## monoclinic hafnium dioxide, complex formed by a C atom occupying an O lattice site and a Ca atom occupying a Hf lattice site, charge state 0, S = 1, O site with 3 Hf neighbors at 2.08 Å on average, approximate C1 symmetry
PBEsol on HSE06 geometries results
total spin-up minus spin-down population of the C atoms: 1.15 electrons
total spin-up minus spin-down population of the Ca atoms: 0.04 electrons
total spin-up minus spin-down population of the Hf atoms: 0.24 electrons
total spin-up minus spin-down population of the O atoms: 0.56 electrons

## bixbyite indium sesquioxide, complex formed by a C atom occupying an O lattice site and a Sn atom occupying an In lattice site, q = 0, S = 1/2, 6-fold coordinated In site with a mean O–In distance of 2.18 Å, approximate C1 symmetry
DD-PBE0 on HSE06 geometries results
total spin-up minus spin-down population of the C atoms: 0.71 electrons
total spin-up minus spin-down population of the In atoms: 0.07 electrons
total spin-up minus spin-down population of the O atoms: 0.22 electrons
total spin-up minus spin-down population of the Sn atoms: 0.00 electrons

## Si2N2O [Cmc21], C on N's site next to P on Si's site, charge +1, spin 1/2, about C1 symmetry
PBEsol on HSE06 geometries results
total spin-up minus spin-down population of the C atoms: 0.70 electrons
total spin-up minus spin-down population of the N atoms: 0.16 electrons
total spin-up minus spin-down population of the O atoms: 0.10 electrons
total spin-up minus spin-down population of the P atoms: 0.02 electrons
total spin-up minus spin-down population of the Si atoms: 0.03 electrons

## 4H-SiC [P63mc], Cl on C's site next to Ti on Si's site, 4H polytype, charge -1, spin 1, on the quasi-cubic site of C and the quasi-cubic site of Si, about Cs symmetry
PBEsol on HSE06 geometries results
total spin-up minus spin-down population of the C atoms: 0.39 electrons
total spin-up minus spin-down population of the Cl atoms: 0.08 electrons
total spin-up minus spin-down population of the Si atoms: 0.51 electrons
total spin-up minus spin-down population of the Ti atoms: 1.03 electrons

## beta-Ga2O3 [C2/m], C on O's site next to Ge on Ga's site, charge 0, spin 1/2, on the Ga site with 4 O at a mean 1.84 Å and the O site with 3 Ga at a mean 1.87 Å, about C1 symmetry
DD-PBE0 on HSE06 geometries results
total spin-up minus spin-down population of the C atoms: 0.81 electrons
total spin-up minus spin-down population of the Ga atoms: 0.01 electrons
total spin-up minus spin-down population of the Ge atoms: 0.02 electrons
total spin-up minus spin-down population of the O atoms: 0.16 electrons

## ordered Hf<sub>0.5</sub>Zr<sub>0.5</sub>O<sub>2</sub> [Pc], complex formed by a C atom occupying an O lattice site and a Si atom occupying a Hf lattice site, polar orthorhombic phase, alternating Hf/Zr (001) layers, charge state +1, S = 1/2, O site coordinated by 2 Hf and 1 Zr (average distance 2.11 Å), approximately C1 symmetry
DD-PBE0 on HSE06 geometries results
total spin-up minus spin-down population of the C atoms: 0.74 electrons
total spin-up minus spin-down population of the Hf atoms: 0.01 electrons
total spin-up minus spin-down population of the O atoms: 0.21 electrons
total spin-up minus spin-down population of the Si atoms: 0.03 electrons
total spin-up minus spin-down population of the Zr atoms: 0.01 electrons

## β-Si3N4 [P63/m], C on Si's site next to Ti on Si's site, charge -3, spin 1/2, about C1 symmetry
DD-PBE0 on HSE06 geometries results
total spin-up minus spin-down population of the C atoms: 0.00 electrons
total spin-up minus spin-down population of the N atoms: 0.06 electrons
total spin-up minus spin-down population of the Si atoms: 0.03 electrons
total spin-up minus spin-down population of the Ti atoms: 0.91 electrons